First-principles data

formula	symmetry	system	method	remark	result
Ti₅Ge₄	Pnma, No. 62	interstitial boron atom	r2SCAN meta-GGA	-	binding energy for single-B insertion -1.06 eV; excess volume of the cell with one added B atom over the pristine cell 8.3 Å3; change in total magnetic moment of the cell on adding one B atom 0.00 μB
Hf₆N₅	C2/m, No. 12	interstitial boron atom	r2SCAN meta-GGA	-	binding energy for single-B insertion 1.60 eV; excess volume of the cell with one added B atom over the pristine cell 5.1 Å3; change in total magnetic moment of the cell on adding one B atom 0.00 μB
SrNb₄O₆	P4/mmm, No. 123	interstitial boron atom	r2SCAN meta-GGA	-	binding energy for single-B insertion -0.06 eV; excess volume of the cell with one added B atom over the pristine cell 8.7 Å3; change in total magnetic moment of the cell on adding one B atom 0.00 μB
ordered Mg₀.₂Hg₀.₈Te	I4̄m2, No. 119	interstitial boron atom	r2SCAN+rVV10	may include the filling of a band	binding energy for single-B insertion -2.66 eV
CuGeAsTe	R3m	interstitial B	r2SCAN+rVV10	with the framework broken	binding energy for single-B insertion -1.67 eV
Ti₅VC₆	C2/m, No. 12	interstitial boron atom	r2SCAN meta-GGA	-	binding energy for single-B insertion -1.53 eV; excess volume of the cell with one added B atom over the pristine cell 8.1 Å3; change in total magnetic moment of the cell on adding one B atom 0.00 μB
HoNi2Al5	Immm	interstitial B	r2SCAN meta-GGA	4f moments left out	binding energy for single-B insertion -1.40 eV; excess volume of the cell with one added B atom over the pristine cell 5.3 Å3; change in total magnetic moment of the cell on adding one B atom 0.00 μB
Cu₄Ge	I4/m, No. 87	interstitial boron atom	r2SCAN meta-GGA	-	binding energy for single-B insertion -1.85 eV; excess volume of the cell with one added B atom over the pristine cell 11.6 Å3; change in total magnetic moment of the cell on adding one B atom 0.00 μB
CoAl₃	C2/m, No. 12	interstitial boron atom	r2SCAN meta-GGA	with the framework broken	binding energy for single-B insertion -0.99 eV
Pt₂Ga₂Al	P3̄m1, No. 164	interstitial boron atom	r2SCAN meta-GGA	-	binding energy for single-B insertion -2.56 eV; excess volume of the cell with one added B atom over the pristine cell 12.7 Å3; change in total magnetic moment of the cell on adding one B atom 0.00 μB
GaTi₈N₄	I4/m, No. 87	interstitial boron atom	r2SCAN meta-GGA	-	binding energy for single-B insertion -0.25 eV; excess volume of the cell with one added B atom over the pristine cell 6.8 Å3; change in total magnetic moment of the cell on adding one B atom 0.00 μB
ordered Cd₀.₈Zn₀.₂O	R3m, No. 160	interstitial boron atom	r2SCAN meta-GGA	may include the filling of a band	binding energy for single-B insertion 2.24 eV
ordered Hf₀.₅Zr₀.₅N	R3̄m, No. 166	interstitial boron atom	r2SCAN meta-GGA	with one N atom pushed out of its site	binding energy for single-B insertion -3.19 eV; excess volume of the cell with one added B atom over the pristine cell 13.7 Å3
Ga₂BiP	I4̄2d, No. 122	interstitial boron atom	r2SCAN+rVV10	may include the filling of a band	binding energy for single-B insertion -3.17 eV
Ca2Pt6Ge	C2/m	interstitial B	r2SCAN meta-GGA	-	binding energy for single-B insertion 0.02 eV; excess volume of the cell with one added B atom over the pristine cell 13.0 Å3; change in total magnetic moment of the cell on adding one B atom 0.00 μB
higher manganese silicide Mn₄Si₇	-	interstitial boron atom	r2SCAN meta-GGA	-	binding energy for single-B insertion -2.68 eV; excess volume of the cell with one added B atom over the pristine cell 7.5 Å3; change in total magnetic moment of the cell on adding one B atom 2.99 μB
Ni₁₃Pd₂	P1̄, No. 2	interstitial boron atom	r2SCAN meta-GGA	-	binding energy for single-B insertion 0.67 eV; excess volume of the cell with one added B atom over the pristine cell 4.8 Å3; change in total magnetic moment of the cell on adding one B atom -1.98 μB
CoSi₄	I4/mmm, No. 139	interstitial boron atom	r2SCAN meta-GGA	-	binding energy for single-B insertion -2.07 eV; excess volume of the cell with one added B atom over the pristine cell 11.0 Å3; change in total magnetic moment of the cell on adding one B atom 0.00 μB
Sc₆CN₂	C2/m, No. 12	interstitial boron atom	r2SCAN meta-GGA	-	binding energy for single-B insertion 0.43 eV; excess volume of the cell with one added B atom over the pristine cell 6.3 Å3; change in total magnetic moment of the cell on adding one B atom 0.00 μB
Pd₆Ag₃Te	P2₁/m, No. 11	interstitial boron atom	r2SCAN meta-GGA	-	binding energy for single-B insertion 0.40 eV; excess volume of the cell with one added B atom over the pristine cell 9.6 Å3; change in total magnetic moment of the cell on adding one B atom 0.00 μB
TaW	Fd3̄m, No. 227	interstitial boron atom	r2SCAN meta-GGA	sensitive to the k-mesh	binding energy for single-B insertion -0.93 eV
CaGd4O7	P-1	interstitial B	r2SCAN meta-GGA	-	binding energy for single-B insertion -4.04 eV; excess volume of the cell with one added B atom over the pristine cell 6.9 Å3; change in total magnetic moment of the cell on adding one B atom 1 μB
ScHf5N6	C2/m	interstitial B	r2SCAN meta-GGA	with one N atom pushed out of its site	binding energy for single-B insertion -3.38 eV; excess volume of the cell with one added B atom over the pristine cell 13.8 Å3
Hf₃Zn₃N	Fd3̄m, No. 227	interstitial boron atom	r2SCAN meta-GGA	-	binding energy for single-B insertion 0.64 eV; excess volume of the cell with one added B atom over the pristine cell 7.5 Å3; change in total magnetic moment of the cell on adding one B atom 0.00 μB